Crystal & System & Theory & Remark & Activation energy from the adsorbed state [eV] & Saddle-point energy relative to the separated reactants [eV] & ΔE‡_rev (adsorbed products) [eV] & Maximum uphill energy along the full pathway through desorption, from any state to any later one [eV] \\
\hline
hydroxylated α-cristobalite SiO2(101) with 4.9 single silanols per nm² & reaction O-Ni(C5H5)* + H2 → O-NiH* + CpH (co-reactant's ligand exchange; following O-H* + NiCp2 → O-Ni(C5H5)* + CpH; the grafted Ni is bonded to one O of the surface), 1.63 nm² cell & HSE06-D3(BJ)//r2SCAN+rVV10 & r2SCAN+rVV10 missed its lab check on barriers; a spin crossing wasn't calculated & 1.35 & 1.26 & 0.86 & 1.54 \\